Compound; Symmetry; Case; Theory; Calculated Eg [eV]
ScNiAl2; #63; under uniaxial strain of +3.6% in the [100] direction; N12; 0.00
LuGaB2O6; R-3; -; DFT-LDA; 4.78